First-principles data

In experiments on bulk As2S3 (orpiment, P21/c), the band gap is 2.6 eV (approximate). At the rev-vdW-DF2 level, a 2D slab of orpiment (As<sub>2</sub>S<sub>3</sub>) in P2<sub>1</sub>/c (2-layer-thick film) shows a calculated band gap of 1.73 eV.
According to r²SCAN, a 2D slab of Hf<sub>3</sub>S<sub>6</sub>Se<sub>2</sub>Sn has a formation energy per atom of -1.39 eV/atom.